Calculated properties

Formula & Symmetry & System & Theory & Remark & Result \\
\hline
rutile (titania) & - & point defect Ru_{Ti}, net spin 2 μB at charge 0 and 1 μB at charge -1 & DFT-r2SCAN & depends on the cell's size; this method missed its lab check & ε(0/−) − Ev 1.56 eV; Ec − ε(0/−) 0.65 eV \\
the reaction Ni(PF3)4* → Ni(PF3)3* + PF3* on Al/Ni-terminated NiAl(110) precovered with 2.4 CH3 per nm² & - & 1.64 nm² cell & harmonic transition-state theory on RPBE//rev-vdW-DF2 & may be too fast, as any rise to the separated fragments isn't counted & base-10 logarithm of the reaction probability per incident gas molecule at 300 °C, if not blocked by the layer -19.7 \\
a-SiO₂ with 4.1 F atoms/nm² & - & etch step (*O)SiF3 + *Si-F → *O-*Si + SiF4(g) (SiF4 leaving, with a neighbour's F; once the site has reacted with 2 HF), at the Si that starts bonded to F at 1.56, F at 1.57, F at 1.57 and O at 1.60 Å, whose 1.60 Å bond breaks, 1.45 nm² cell & HSE06-D3(BJ)//r2SCAN+rVV10 with a CCSD(T) cluster correction & r2SCAN+rVV10 missed its lab check on desorption; one patch of a glass that a learned potential made; one site of one small amorphous model; the surface is metastable, as it has a lower form & ΔE_rxn (to separated products) 2.62 eV; desorption energy E_des of the volatile product 0.45 eV \\
non-crystalline Ga₂O₃ & - & O atom (bonded to 3 Ga at 1.82 to 2.19 Å), defect-free, quenched sample 6 & HSE06 on r2SCAN geometries & such values missed their lab check; a learned potential made the glass; the sign means little, as η is near 1 & C_Q (e²qQ/h) of ¹⁷O 4.84 MHz \\
Mg-W codoped zincblende GaN with 12.5% and 4.17% of the cations replaced, respectively & - & stress-free, one quasi-random Ga40Mg6W2N48 cell & r2SCAN+rVV10 & not checked against measurements & unit-cell edge length a 4.531 angstrom \\
reaction Al(C₂H₅)₃* → Al(C₂H₅)₂* + C₂H₅* on Al-terminated RuAl(100) precovered with 7.4 CO per nm² & - & 1.07 nm² cell & r2SCAN+rVV10//rev-vdW-DF2 & the same calculation in rev-vdW-DF2 missed its lab check on clean surfaces' barriers; the barrier may be too high, as the path starts above the reactants' lowest state; the surface itself rearranges; the layer rearranges into a higher form than its reference, and a lower one may exist; any barrier to entering the layer is left out; an earlier saddle may be higher & transition-state level on the energy profile, with the gas-phase reactant as zero -0.84 eV \\
gallium(III) nitride (GaN) & - & (B_{Ga} + Mg_{Ga}) complex, charge 0, C1 symmetry, local vibrational mode: the highest of 9, mainly a stretch of N-B & HSE06 at r2SCAN's lattice & - & harmonic wavenumber 1025 cm^-1 \\
fluorinated monoclinic HfO2(-111), with 18.3 F per nm², after adding 6.1 HF per nm² & - & one impact of a neutral 25 eV Ar atom, incident along the normal, on a line that passes 1.12 Å from H 2.2 Å below the top and 0.58 Å from O 2.9 Å below the top, slab at 0 K, depths below the host's highest atom, negative above it & r2SCAN molecular dynamics & the total energy wasn't well conserved; one trajectory, not a mean & rise in potential energy 307.7 fs into the simulation 7.88 eV; rise in potential energy 348.2 fs into the simulation 7.98 eV \\
surface reaction Al(C₂H₅)₃I* + Cu* → Al(C₂H₅)₂I* + Cu(C₂H₅)* on θ-CuAl₂(101) with a mixed Al/Cu surface termination & - & - & r2SCAN+rVV10//rev-vdW-DF2 & this method puts whole depositions too far uphill; a bond is so stretched that an adsorbate may be little more than its pieces & ΔE_rxn (species adsorbed separately) -0.82 eV \\
CH₃CH₂I* → C₂H₅* + I* on Mo(110) precovered with 2.7 CH₂CHCH₂/nm² & - & 1.12 nm² cell & harmonic transition-state theory on optB88-vdW//rev-vdW-DF2 & the same calculation in rev-vdW-DF2 missed its lab check on clean surfaces' barriers & log10 of the rate constant of the forward reaction in s⁻¹ at 200 °C 10.9; log10 of the rate constant of the forward reaction in s⁻¹ at 300 °C 11.2; log10 of the rate constant of the forward reaction in s⁻¹ at 400 °C 11.5; base-10 logarithm of the per-site reverse rate constant in s⁻¹ at 300 °C and unit coverages -5.3 \\
the transition state of the gas-phase ligand exchange ReF6 + Al(CH3)2Cl → ReClF5 + Al(CH3)2F & - & doublet path, step 1 of 2 & ωB97X-D3(BJ) & - & Re–F distance (bond broken in the reaction) 1.94 angstrom; Re–F Mayer BO (bond cleaved in the reaction) 0.64; Al–Cl distance (bond broken in the reaction) 2.21 angstrom; Al–Cl Mayer BO (bond cleaved in the reaction) 0.82; distance between the Re and Cl atoms that become bonded in the reaction 3.01 angstrom; MBO of the Re–Cl bond that forms in the reaction 0.34 \\
antiferrodistortive strontium titanium oxide & - & point defect Os_{Ti}, charge -1, spin 1/2, about C4h symmetry, nucleus: O with 1 Ti at 1.90 Å, 1 Os at 1.99 Å and 2 Sr at 2.70 Å, 1.99 Å from the atom with the most spin, mean of 4 alike & DFT-HSE06 & some of the distortion may be the host's own & ¹⁷O HFC principal value Aii (lowest in magnitude) 3.73 MHz; ¹⁷O principal hyperfine coupling constant (middle by magnitude) 8.01 MHz; ¹⁷O A-tensor eigenvalue of largest magnitude -14.4 MHz; core-polarization contribution to the ¹⁷O isotropic hyperfine coupling constant 5.90 MHz \\
S on Si's site with added H near the interface of SiO2 on Si(001) & - & 4.0 Å into the Si from interface 1 & DFT-HSE06 & one site in one model & net spin magnetic moment in charge state +1 0.00 μB \\
reaction Zr(MeCp)(CH3)* → Zr(CH3)* + (MeCp)* on Al-terminated D023-ZrAl3(110) & - & - & optB88-vdW//rev-vdW-DF2 & this method puts whole depositions too far uphill & ΔE_rxn (species adsorbed separately) 1.45 eV \\
a-GaZnO (Ga:Zn = 1:5) & - & Ga atom (neighbours O at 1.83, 1.84, 1.89 and 1.90 Å; nearest metal Zn at 2.78 Å; 2.92 Å from the defect) at an O vacancy (charge +2; the missing O was bonded to 1 Ga and 2 Zn; nearest metals Zn at 1.8 Å, Zn at 1.8 Å, Ga at 2.9 Å, Zn at 3.1 Å and Zn at 3.5 Å) & HSE06 on r2SCAN geometries & such values missed their lab check; a learned potential made the glass & nuclear quadrupole coupling constant C_Q of ⁷¹Ga 24.6 MHz; ηQ 0.66 \\
gaseous Mg(NEt2)(OH) & - & name: (diethylamido)(hydroxo)magnesium & binary-encounter-Bethe (BEB) theory on Hartree-Fock orbitals with an ωB97M-V threshold & this method missed its lab check & maximum total electron ionization cross section σ_max 17.5 Å² \\
a-Si₃N₄ with coverages of 4.3 nm⁻² for F and 4.3 nm⁻² for NH & - & etch step F2(g) → F (on a further H) + F (on a further N), with the surface's N-H parted, which frees HF (the first reaction of F2 near the Si-N back bond of (*N)3SiF), near the site: one N that starts bonded to Si at 1.74, Si at 1.77 and Si at 1.79 Å, 1.16 nm² cell & r2SCAN+rVV10 & not checked against measurements; one patch of a glass that a learned potential made; one site of one small amorphous model; the surface is metastable, as it has a lower form & binding energy of the reactant to the surface (negative if bound) -0.31 eV \\
WC & P-6m2 & Ta migration by the vacancy mechanism, on W's site, paired with a vacancy of W & RPBE on r2SCAN geometries & not checked against measurements & binding energy of the solute–vacancy pair (positive values mean binding) 0.27 eV \\
HfZrO4 & Cmmm & F on O's site, on the 4g site with 1 Hf + 2 Zr neighbours at a mean 2.10 Å & DFT-HSE06 & a lower state may be missing; a charge may not be stable; the host's gap may be too narrow; this method missed its lab check & Ec − ε(+/0) 0.25 eV \\
NiSi(010) (clean surface, Pnma indexing, b = shortest axis) & - & surface Ni atom (bonded to 4 Si, and to N of the adsorbate; 0.2 Å above the adsorbate-free surface's top heavy atom; one of 2 alike) beside intact adsorbed Sn(NMe2)4, coverage 0.44 per nm² & r2SCAN ΔSCF on r2SCAN+rVV10 geometries & its lab check passed, but had no case like this; the thin slab distorts; the surface is metastable, as it has a lower form; at best metastable, as a reacted form is lower & Ni 2p3/2 binding energy shift relative to the substrate peak -0.73 eV; initial-state component of the Ni 2p3/2 binding energy shift with respect to the substrate line -0.66 eV; final-state contribution to the Ni 2p3/2 core-level shift relative to the substrate peak -0.07 eV \\
the reaction NiCp2(g) + 20 N2O(g) → Ni(s) + 10 CO2(g) + 5 H2(g) + 20 N2(g) & - & - & RPBE//rev-vdW-DF2 & this method missed its lab check, putting depositions too far uphill & ZPE-uncorrected reaction energy (electronic energies only) -48.87 eV; ΔG_rxn (200 °C, each gas at 1 bar) -59.88 eV; ΔG_rxn (300 °C, each gas at 1 bar) -61.83 eV; ΔG_rxn (400 °C, each gas at 1 bar) -63.82 eV \\
rutile stannic oxide & - & point defect Os_{Sn}, charge +1, spin 3/2, about D2h symmetry, nucleus: O with 1 Os at 1.96 Å and 2 Sn at 2.11 to 2.13 Å, 1.96 Å from the atom with the most spin, mean of 4 alike & r2SCAN on HSE06 geometries & in a test radical the isotropic part was over 25% off the all-electron value & isotropic ¹⁷O HFCC -6.43 MHz; A_dip(¹⁷O) (A∥ = A_iso + 2A_dip) -4.53 MHz \\
initially bare Ru(10-10), then modified (added O: 4.4 per nm²) & - & recoil ejection of O from the surface, kick along the outward normal to the O atom, which has 3 O-Ru bonds to the surface and is outermost, 0.92 nm² cell at 0 K & RPBE on r2SCAN geometries & the same calculation in r2SCAN missed its lab check on differences between elements' cohesive energies & energy to remove a neutral O atom to infinity without relaxation 5.55 eV \\
W/Pt(111) (single W adatom, 0.25 ML I) & - & - & transition-state theory on r2SCAN+rVV10 & not checked against measurements; it has partly or wholly broken a bond of the surface; the program warned about an electronic state; the slab's magnetism may be an artefact; the added element's arrangement is assumed; the prefactor is assumed, and may be tenfold off & single-path hopping rate in the most favourable direction at 25 °C 1.6e+07 s⁻¹; single-path hopping rate in the most favourable direction at 100 °C 2.7e+08 s⁻¹; single-path hopping rate in the most favourable direction at 250 °C 7.2e+09 s⁻¹; single-path hopping rate in the most favourable direction at 400 °C 4.7e+10 s⁻¹ \\
gaseous RuEt(CO) & - & name: carbonyl(ethyl)ruthenium & G0W0@ωB97X-D3(BJ)//ωB97X-D3(BJ) & not checked against measurements & ionization energy of occupied level 1, counted from the highest, degenerate levels grouped 7.2 eV; ionization energy of occupied level 2, counted from the highest, degenerate levels grouped 7.7 eV; ionization energy of occupied level 3, counted from the highest, degenerate levels grouped 7.9 eV; ionization energy of occupied level 4, counted from the highest, degenerate levels grouped 7.9 eV; ionization energy of occupied level 5, counted from the highest, degenerate levels grouped 8.2 eV; ionization energy of occupied level 6, counted from the highest, degenerate levels grouped 8.5 eV \\
polar orthorhombic (Pca21) HfO₂ with La on 6.25% of the cation sites and compensating vacancies on 1.56% of the O sites & - & (001) film at -1% biaxial strain, one quasi-random Hf30La2O63 cell, uniform polarization reversal with oxygen crossing the cation planes, through Pbcm & DFT-r2SCAN & the same calculation in r2SCAN+rVV10 missed its lab check; real films switch at far lower fields & theoretical intrinsic coercivity from the steepest slope of the polarization-reversal path, forward 18.9 MV/cm; intrinsic Ec from the steepest slope of the path (backward) 18.0 MV/cm \\
a free-standing (101) film of 6 cation layers cut from tetragonal (P42/nmc) Hf0.5Zr0.5O2 & - & indexed on a 3.6 × 3.6 × 5.2 Å cell, Hf and Zr in alternate planes, bare, doped with 1 La for Hf and 1 F for O per 45 Å² cell, dopants in the outermost cation layer & LDA on r2SCAN+rVV10 geometries & the same calculation in r2SCAN+rVV10 missed its lab check; the doped film is only metastable; the doped film is only metastable with the dopants in the middle & E_seg vs. slab center (negative favors segregation) -2.185 eV per La \\
a single Mg adatom on Zr(0001) & - & - & transition-state theory on r2SCAN+rVV10 with PBEsol's prefactor & this method missed its lab check on barriers; the slab's magnetism may be an artefact; only a scale, as the barrier is under 3 kT & single-path hopping rate in the most favourable direction at 25 °C 6.9e+11 s⁻¹; single-path hopping rate in the most favourable direction at 100 °C 9.1e+11 s⁻¹; single-path hopping rate in the most favourable direction at 250 °C 1.2e+12 s⁻¹; single-path hopping rate in the most favourable direction at 400 °C 1.5e+12 s⁻¹ \\
O/Rh(111) with 4.0 O atoms nm⁻² adsorbed on the originally clean surface & - & removal of one surface atom as RhO2(g), 0.75 nm² cell & RPBE//r2SCAN+rVV10 & not checked against measurements; an upper bound; its electronic state is in doubt; r2SCAN+rVV10's magnetism here may be an artefact & E_removal (easiest site found, any ligands from the surface) 5.39 eV \\
amorphous In-Ga-Zn oxide (In:Ga:Zn = 2:1:1) & - & O atom (neighbours Ga at 1.91 Å (which has 4 O), Zn at 1.96 Å (4 O), In at 2.24 Å (6 O), In at 2.33 Å (6 O); 2.3 Å from the defect) at an O vacancy (charge +2; the missing O was bonded to 1 In and 2 Ga; nearest metals In at 2.0 Å, Ga at 2.6 Å, Ga at 2.7 Å, Zn at 3.1 Å and Zn at 3.3 Å) & r2SCAN with a full core hole & such values missed their lab check; a learned potential made the glass & defect-induced shift of the same atom's O K-edge onset -0.70 eV; defect-induced shift of the same atom's O K-edge absorption centroid -0.15 eV \\
amorphous oxide with a metal composition of In:Ga:Zn = 2:1:3 & - & O atom (bonded to 4 Zn; 2.65 Å from the defect) at an O vacancy holding one H (charge -1; as H on metal; the missing O was bonded to 2 In and 2 Zn; nearest metals Zn at 1.5 Å, In at 1.7 Å, Zn at 2.1 Å, In at 2.5 Å and In at 3.5 Å) & DFT-r2SCAN & not checked against measurements; a learned potential made the glass; it may ionize in a larger cell; metals trap two of the electrons, and in HSE06 such forms are almost never as stable as charge +1; without the cell's charged background, about 0.2 eV higher per unit of positive charge; with the core hole its sign may differ & ΔEB(O 1s, initial state) with respect to the pristine-film O average -0.25 eV; initial-state chemical shift of the O 1s XPS binding energy from the same atom's defect-free value -0.21 eV \\
dimerized Ge(100)-(2×1) with one terminal Ge-H bond per dimer atom & - & etch step (*Ge)2(*GeH)Ge(OCH3) + HF(g) → (*Ge)2GeF(OCH3) + *GeH2 (HF breaking the Ge-Ge dimer bond), 1.28 nm² cell & transition-state theory on HSE06-D3(BJ)//r2SCAN+rVV10 & r2SCAN+rVV10 missed its lab check on barriers & decadic logarithm of the barrier-crossing frequency per vacant site in s⁻¹ from the gas at 1 Torr and 25 °C -14.4; decadic logarithm of the barrier-crossing frequency per vacant site in s⁻¹ from the gas at 1 Torr and 250 °C -6.8; decadic logarithm of the barrier-crossing frequency per vacant site in s⁻¹ from the gas at 1 Torr and 600 °C -2.6; log10 of the rate constant in s⁻¹ for passage from the adsorbed state through the TS at 25 °C -13.0; log10 of the rate constant in s⁻¹ for passage from the adsorbed state through the TS at 250 °C -1.8; log10 of the rate constant in s⁻¹ for passage from the adsorbed state through the TS at 600 °C 4.2 \\